Calculated properties

Q: What does HSE06+D3(BJ) give for C4H8N3O4As in P1, triclinic (under 2 GPa)?
A: The theoretical E_gap is 4.5 eV.

Task: estimate the DFT (PBEsol) result for Mn3FeNi4 in P4/mmm.
Answer: theoretical E_gap 0.0 eV

Task: estimate the GW (G₀W₀@PBE) result for GeClI in Pnma, orthorhombic.
Answer: theoretical E_gap 3.6 eV

Task: estimate the HSE12 result for Ag8Ni in I4/mmm (+3% biaxial strain in the (001) plane, other dimensions held).
Answer: theoretical E_gap 0.0 eV

Q: What does DFT (r2SCAN) give for LuSbO4 in P2/c, monoclinic?
A: The theoretical E_gap is 3.1 eV.

Task: estimate the DFT (LDA) result for CdAl4Sb4Se in R3m.
Answer: theoretical E_gap 0.7 eV

Q: What does DFT (r2SCAN) give for Mo2Co5Ir in Amm2, orthorhombic?
A: The theoretical E_gap is 0.0 eV.

Task: estimate the DD-r2SCANH result for NO2 (nitrogen dioxide) in P21/c, monoclinic.
Answer: theoretical E_gap 6.4 eV

Task: estimate the r2SCAN+SOC result for Pb4SnS3Se2 in I4/mmm (remark: doubtful: the gap is so narrow that the bands may be crossed or inverted).
Answer: theoretical E_gap 0.0 eV

Q: What does HSE06+D3(BJ) give for GeSbSe in C2/m, monoclinic?
A: The theoretical E_gap is 0.6 eV.

Q: What does hybrid DFT (HSE06) give for perovskite YGaO3 in Pnma?
A: The theoretical E_gap is 5.8 eV.

Task: estimate the hybrid DFT (HSE06) result for matlockite-type PbFBr.
Answer: theoretical E_gap 3.5 eV

Q: What does optB88-vdW give for Ge2Bi2Te5 in P1, triclinic (ordered P1 structure with 61% unlike-atom pairs)?
A: The theoretical E_gap is 0.4 eV.

Task: estimate the TASK result for SnGaBO4 in Pnma, orthorhombic.
Answer: theoretical E_gap 4.4 eV

Q: What does DFT (r2SCAN) give for HfSn3O8 in C222?
A: The theoretical E_gap is 3.2 eV.

Q: What does DFT (LDA) give for VTe (vanadium monotelluride) in Cmcm, orthorhombic (-1.2% [100] uniaxial strain)?
A: The theoretical E_gap is 0.0 eV.

Q: What does HSE06+D3(BJ) give for W2S3Se in R3m (R3m order with 5% unlike pairs)?
A: The theoretical E_gap is 1.3 eV.

Q: What does HSE06+D3(BJ) give for Zr2GePTe2 in P-4m2 (on the lattice of Zr2GeAsTe2)?
A: The theoretical E_gap is 0.0 eV.

Task: estimate the rVV10 result for C3H5AuClN in P21/m, monoclinic (under 4 GPa) (remark: doubtful: the cell isn't fully relaxed).
Answer: theoretical E_gap 2.8 eV

Q: What does DSH give for C10H12P2O4 in P-1, triclinic?
A: The theoretical E_gap is 6.4 eV.

Q: What does hybrid DFT (HSE06) give for Cd8Mg2SeSTe8 in P1, triclinic (under 6 GPa)?
A: The theoretical E_gap is 2.0 eV.

Q: What does PBEsol+DMFT give for Mn3B4 in Immm (-1% biaxial strain in the (010) plane)?
A: The theoretical E_gap is 0.0 eV.
As measured, unstrained Mn3B4 (Immm) has a band gap of 0 eV (metallic, no gap).

Task: estimate the hybrid DFT (HSE06) result for ZrTi2Pt in Ama2, orthorhombic (in the Ti2VPt lattice).
Answer: theoretical E_gap 0.0 eV

Task: estimate the rVV10 result for Sn2SSe3 in Cm, monoclinic (in the Ge2SSe3 lattice).
Answer: theoretical E_gap 0.7 eV